DFT results

Calculations on amorphous Si82Zr18 oxide with r2SCAN (remark: a learned potential made the glass) yield a dielectric constant κ (static) of 5.42.

With r2SCAN, we obtain for Si40Se52S8 glass (at.%) (remark: a learned potential made the glass) a dielectric constant κ (static) of 6.80.

With r2SCAN, we obtain for amorphous Si69Ca31 oxynitride with 66% N (remark: a learned potential made the glass) a dielectric constant κ (static) of 10.3.

Calculations on (SiO2)0.817(Al2O3)0.095(Na2O)0.089 glass with r2SCAN (remark: a learned potential made the glass) yield a dielectric constant κ (static) of 5.04.

Calculations on (SnO2)0.447(In2O3)0.176(ZnO)0.294(WO3)0.082 glass with r2SCAN (remark: a learned potential made the glass) yield a dielectric constant κ (static) of 15.2.

With r2SCAN, we obtain for B63H27Si10 glass (ρ = 2.203 g/cm³) (remark: a learned potential made the glass) a dielectric constant κ (static) of 13.6.

With r2SCAN, we obtain for (In2O3)0.629(SnO2)0.276(Ga2O3)0.095 glass (remark: a learned potential made the glass) a dielectric constant κ (static) of 16.5.

With r2SCAN, we obtain for (ZrO2)0.816(La2O3)0.117(TiO2)0.067 glass (remark: a learned potential made the glass) a dielectric constant κ (static) of 22.4.

Calculations on Si92H8 glass (ρ = 2.230 g/cm³) with r2SCAN (remark: a learned potential made the glass) yield a dielectric constant κ (static) of 15.1.

Calculations on As50Sb12Se38 glass (at.%) with r2SCAN (remark: a learned potential made the glass) yield a dielectric constant κ (static) of 15.6.

Calculations on (Al2O3)0.429(MgO)0.496(La2O3)0.075 glass with r2SCAN (remark: a learned potential made the glass) yield a dielectric constant κ (static) of 11.6.

With r2SCAN, we obtain for Ge14As50Sb5Se31 glass (at.%) (remark: a learned potential made the glass) a dielectric constant κ (static) of 14.1.

With r2SCAN, we obtain for amorphous La89Hf11 oxynitride with 34% N (remark: a learned potential made the glass) a dielectric constant κ (static) of 26.7.

With r2SCAN, we obtain for Hf0.6La0.4O1.377N0.282 glass (remark: a learned potential made the glass) a dielectric constant κ (static) of 23.6.

Calculations on In17As26Se57 glass (at.%) with r2SCAN (remark: a learned potential made the glass) yield a dielectric constant κ (static) of 17.2.

Calculations on Ge12Sb15Te42Se31 glass (at.%) with r2SCAN (remark: a learned potential made the glass) yield a dielectric constant κ (static) of 23.7.